Computed values

Bi₄Y₅Se (I4/m) by HSE06 (remark: doubtful: it includes the strain energy of another functional's geometry) -> formation energy -1.31 eV/atom
BaCa3La2N4 (Pm) by rev-vdW-DF2 -> formation energy -1.07 eV/atom
In₄Rh₅Mn (P4/mmm) by r2SCAN -> formation energy -0.52 eV/atom
Al₂PdPt₈ (C2/m) by r2SCAN -> formation energy -0.51 eV/atom
ordered TaTe₂.₅Se₁.₅ (Pm) by MACE-MPA-0 (machine-learned potential) -> formation energy -0.37 eV/atom
Ca₃GeN₃ (R3̄) by vdW-DF3-opt2 -> formation energy -1.01 eV/atom
Zn2Ge2AsSb3 (C2) by r2SCAN -> formation energy -0.08 eV/atom
Pt2Pd2Sn (C2/m) by TM (remark: doubtful: it includes the strain energy of another functional's geometry) -> formation energy -0.40 eV/atom
RhCoAs₂S₂ (P2₁) by revTPSS (remark: doubtful: it includes the strain energy of another functional's geometry) -> formation energy -0.52 eV/atom
ordered Zn₀.₅Cd₀.₅S₀.₂₅Te₀.₇₅ (Cmm2) by SCAN (remark: doubtful: it includes the strain energy of another functional's geometry) -> formation energy -0.52 eV/atom
KTaN2 (I-42d) by r2SCAN -> formation energy -1.11 eV/atom
CoNbP (P6̄2m) by PET-OMat-S (machine-learned potential) -> formation energy -0.82 eV/atom
Cs₂GeF₂BrCl₃ (Fmm2) by PET-MAD-S 1.6 (machine-learned potential) -> formation energy -2.04 eV/atom
Zn₅MgSTe₃Se₂ (Pm) by LDA (remark: doubtful: it includes the strain energy of another functional's geometry) -> formation energy -0.50 eV/atom
Sc3InN4 (I4/mmm) by LDA (remark: doubtful: it includes the strain energy of another functional's geometry) -> formation energy -1.70 eV/atom
BiScO₃ (Pnma) by PBEsol -> formation energy -2.43 eV/atom